Simulation summary

1. copper cadmium aluminum telluride CuCdAlTe$_3$ (space group I-42d, tetragonal): an optimally tuned hybrid (PBE-based) tuned short-range Fock exchange fraction α 35.8 %, Wannier spread Ω of the orbital used for tuning 3.15 Å²